Computed values

Ga₂O₃ (amorphous), one Kr atom, at one cell's lowest site, centred 2.58 Å from the nearest atom of the undisturbed glass, closest contact Kr to O 2.89 Å
functional: r2SCAN on r2SCAN+rVV10 geometries
remark: not checked against measurements; a learned potential made the glass
solution energy (from the free gas, negative if bound): 0.87 eV

germanium interstitial in amorphous hydrogenated silicon, 10 at.% hydrogen, charge +2, Fermi level at mid-gap, mean over cells' lowest sites
functional: DD-PBE0 on r2SCAN geometries
remark: not checked against measurements; a learned potential made the glass; charge or spin leaves the guest in some cells; an electronic state is unsure
solution energy (against a free Ge atom): -3.06 eV

cubic platinum dialuminide in Fm-3m, #225, Au_Pt, rich limits set by the pure elements or spontaneous vacancies, ignoring other compounds
functional: optB86b-vdW on r2SCAN geometries
remark: not checked against measurements
solution energy (Pt-rich, Au from bulk Au): 1.25 eV
solution energy (Al-rich, Au from bulk Au): -1.40 eV

orthorhombic titanium monosilicide in Pnma, #62, W_Si
functional: PBEsol on r2SCAN geometries
remark: not checked against measurements
solution energy (against bulk W and bulk Si): 3.40 eV

amorphous Ta3N5, one triplet O2 molecule, at one cell's lowest site, centred 1.89 Å from the nearest atom of the undisturbed glass, closest contact O to N 2.27 Å
functional: r2SCAN+rVV10
remark: not checked against measurements; a learned potential made the glass; bonds of the glass change; the search can miss sites where the gas takes an electron or reacts; for the intact gas, which may also react with the glass; the gas is partly an ion, which semilocal DFT favours; some of the gas's spin passes to the glass
solution energy (from the free gas, negative if bound): 0.67 eV
zero-point correction to the solution energy: 0.06 eV

excess Ge atom in non-crystalline AlN, charge 0, mean over cells' lowest sites
functional: r2SCAN
remark: not checked against measurements; a learned potential made the glass
solution energy (against bulk Ge): 2.24 eV
solution energy (against a free Ge atom): -1.63 eV

excess Y atom in non-crystalline AlN, charge +3, Fermi level at mid-gap, mean over cells' lowest sites
functional: HSE06 on r2SCAN geometries
remark: not checked against measurements; a learned potential made the glass
solution energy (against a free Y atom): -4.42 eV

hexagonal tantalum(III) nitride in P-6m2, #187, Pdᵢ
functional: RPBE on r2SCAN geometries
remark: not checked against measurements; it pushes an atom of N off its site
solution energy (against bulk Pd): 11.34 eV